| Crystal | Case | Functional | Remark | Bond length Cl-Mo [Å] | Bond length Cl-Ir (to the surface) [Å] | Height above the adsorbate-free surface's top heavy atom [Å] |
|---|---|---|---|---|---|---|
| Ir(111)-(2×2)-O (θ = 1/4, fcc sites) | Cl atom (bonded to Mo, and to Ir of the surface; one of 2 alike) of intact adsorbed MoCl5, at a coverage of 0.98/nm² | r2SCAN+rVV10 | may be in another magnetic state; at best metastable, as a reacted form is lower; a bond of the surface opens | 2.60 | 2.36 | 1.2 |